Compound; Space group; Case; Theory; Remark; Electron affinity (EA) [eV]
Bi3SbS2Te4; Cm; free-standing 2D crystal, 1L nanosheet; PBEsol+D3(BJ); doubtful; 4.23